First-principles data

Calculations on a N–Si defect pair (N_O–Si_Hf) in zircon-type HfSiO4 (charge +1, atom: N with 1 O at 1.52 Å and 2 Si at 1.80 to 1.86 Å, part of the defect) with r2SCAN ΔSCF (remark: such values missed their lab check) yield a N 1s core-level shift with respect to N_O in the -1 charge state of 4.53 eV, an initial-state N 1s binding-energy shift with respect to the N_O defect with charge -1 of 4.16 eV and a N 1s XPS shift due to final-state effects (referenced to nitrogen substituting for oxygen in the -1 charge state) of 0.37 eV.
With r2SCAN ΔSCF, we obtain for C on B's site next to N on B's site in h-BN (P63/mmc) (at the measured lattice, charge -1, atom: N with 2 N at 1.45 to 1.46 Å, part of the defect) (remark: such values missed their lab check) a N 1s binding energy shift with respect to the pristine bulk of -2.04 eV, an initial-state N 1s binding-energy shift with respect to the pristine crystal of -1.21 eV and a final-state term of the N 1s CLS (referenced to the defect-free bulk) of -0.83 eV.
With PBEsol ΔSCF on HSE06 geometries, we obtain for an N atom (bonded to 3 Si at 1.74 to 1.87 Å; 3.5 Å from the defect's centre; 3.7 Å into the amorphous Si3N4 from the interface at the Ga face (0001) of GaN) at an N vacancy (charge -1; 5.3 Å into the amorphous Si3N4 from the interface at the N face (000-1) of GaN) in a stack of Si3N4/GaN (polar faces) (remark: atoms' shifts narrowly missed their lab check; one small model of the interface; includes this model's interface dipole) a N 1s XPS peak shift towards higher binding energy from the mean peak position inside defect-free GaN of -0.46 eV, a N 1s core-level shift in the initial-state approximation, relative to the average for atoms inside the GaN in the absence of the defect of -1.03 eV and a N 1s core-level shift due to final-state screening, measured from the interior average of the GaN with the defect absent of 0.57 eV.
With PBEsol ΔSCF on r2SCAN+rVV10 geometries, we obtain for a surface N atom (bonded to 3 Al, and to Pt of the adsorbate; 0.1 Å above the adsorbate-free surface's top heavy atom; one of 2 alike) beside adsorbed Pt(MeCp)Me3 (with a ligand detached from its metal) on bare AlN(10-10) (coverage 1.08 per nm²) (remark: its lab check passed, but had no case like this; partly dissociated, with a bond stretched by over 18%) a ΔEB(N 1s) relative to the substrate line of -0.22 eV.